DFT results

ordered LiMg0.5Zn0.5N (R3m), neutral lithium on the magnesium site, supercell of 24 atoms by r2SCAN => average outward movement of the atoms coordinating the defect site 0.034 Å, largest host-atom relaxation distance 0.133 Å
Zr2MoB6 (P6/mmm), neutral boron vacancy, supercell of 27 atoms by r2SCAN => average outward movement of the atoms coordinating the defect site 0.082 Å, largest host-atom relaxation distance 0.150 Å
TiSi4C5 (Cm), neutral carbon on the silicon site (site 4 of 4), supercell of 30 atoms by r2SCAN => average outward movement of the atoms coordinating the defect site -0.216 Å, largest host-atom relaxation distance 0.234 Å
KH3Cu2P2O8F2 (C2/m), neutral oxygen vacancy (site 1 of 3), supercell of 36 atoms by r2SCAN => average outward movement of the atoms coordinating the defect site -1.169 Å, largest host-atom relaxation distance 1.291 Å
Zr2NiS4 (Cm), neutral zirconium on the nickel site, supercell of 35 atoms by r2SCAN => average outward movement of the atoms coordinating the defect site 0.158 Å, largest host-atom relaxation distance 0.401 Å
CdHg2STe2 (C2), neutral Te vacancy, 24-atom cell by r2SCAN => average outward movement of the atoms coordinating the defect site -0.157 Å, largest host-atom relaxation distance 1.084 Å
Ca2AgO6At (R3), neutral silver vacancy, supercell of 40 atoms by r2SCAN => average outward movement of the atoms coordinating the defect site 0.057 Å, largest host-atom relaxation distance 0.288 Å
PdPtCo2Ge2 (P4mm), neutral germanium on the cobalt site, supercell of 24 atoms by r2SCAN => average outward movement of the atoms coordinating the defect site 0.027 Å, largest host-atom relaxation distance 0.278 Å
TiMoS2Te2 (P-6m2), neutral tellurium on the titanium site, supercell of 24 atoms by r2SCAN+D3(BJ) => average outward movement of the atoms coordinating the defect site 0.166 Å, largest host-atom relaxation distance 0.172 Å
KTl (Cmce), neutral thallium vacancy (10-fold site), supercell of 24 atoms by r2SCAN (remark: doubtful: a label or description may not fit the structure that was computed) => average outward movement of the atoms coordinating the defect site -0.070 Å, largest host-atom relaxation distance 1.250 Å
TiFe4In (F-43m), neutral titanium on the indium site, supercell of 24 atoms by r2SCAN (remark: doubtful) => average outward movement of the atoms coordinating the defect site -0.019 Å, largest host-atom relaxation distance 0.025 Å
La4AsTe7 (P-4m2), neutral tellurium vacancy (site 3 of 5), supercell of 24 atoms by r2SCAN => average outward movement of the atoms coordinating the defect site -0.006 Å, largest host-atom relaxation distance 0.061 Å